Computed values

the gas-phase reaction AsH2(OSiMe3) → AsH + SiMe3(OH); r2SCAN-D4//PBE0-D3(BJ) (remark: not checked against measurements; the products need a change of spin); one-step enthalpic barrier at 298 K: 205.4 kJ/mol
gas-phase reaction Si(CH3)3(OCH3) + B(OH)(OSiH3)2 → Si(CH3)3(OB(OSiH3)2) + CH3OH, second reactant: a molecular model of boron's hydroxyl; surface modeled: silica; ωB97M-V//ωB97X-D3(BJ) (remark: not checked against measurements); enthalpy barrier at 298 K with respect to the free reactants on the singlet potential energy surface: 103.4 kJ/mol
gas-phase reaction TiCp(NMe2)3 + H2O → Ti(NMe2)3(OH) + CpH; CCSD(T)//PBE0-D3(BJ) (remark: not checked against measurements; the barrier from the reactants' complex may be much higher); enthalpy of activation at 298 K (one step, relative to separated reactants): 96.8 kJ/mol
gas-phase reaction Ti(OtBu)4 + HF → TiF(OtBu)3 + tBuOH; ωB97M(2)//PBE0-D3(BJ) (remark: not checked against measurements; the reactants first form a complex; the barrier from the reactants' complex may be much higher); enthalpy of activation at 298 K (one step, relative to separated reactants): -22.8 kJ/mol